Computed values

crystal  space group  system  theory  result
trigonal HfZrSSeTe₂  No. 156  superlattice period 1 + 1  PBE+D3(BJ)  density of states within about 0.4 eV of the Fermi energy 0.237 states/eV per atom
monoclinic intermetallic W₆ReMo  No. 10  superlattice period 1 + 1  PBEsol  ΔE_f 0.03 eV atom⁻¹
monoclinic Cd₃ZnS₂TeSe  No. 6  superlattice period 1 + 1  PET-MAD-S 1.6 (machine-learned potential)  ΔE_f -0.72 eV atom⁻¹
orthorhombic La₂Pt₂SiGe  No. 25  superlattice period 2 + 2  r2SCAN  average volume per atom 22.6 Å^3/atom